Simulation summary

- gas-phase metathesis reaction Rh(C5HF6O2)(CO)₂ + AlH(CH₃)₂ ⟶ RhH(CO)₂ + Al(C5HF6O2)(CH₃)₂, hfac: hexafluoroacetylacetonate: ωB97X-D3(BJ) Rh-H distance (new bond in the first product) 1.52 Å, Rh-H Mayer bond order (new bond in the first product) 0.92, Hirshfeld charge on the Rh in the first product 0.08 e, Al-O distance (new bond in the second product) 1.88 Å, Al-O Mayer bond order (new bond in the second product) 1.23, Hirshfeld charge on the Al in the second product 0.52 e